Q: What does SevenNet-0 (machine-learned potential) give for ordered GeS0.5Se0.5 [R-3m, no. 166]?
A: The lowest optical phonon at the zone centre (negative if imaginary) is -134.3 cm⁻¹.

Q: What does SevenNet-0 (machine-learned potential) give for B4 Fe3 Ni1 [Pmn21, no. 31] (under biaxial strain of +1.5% in the (100) plane)?
A: The volume is 8 Å³ per atom.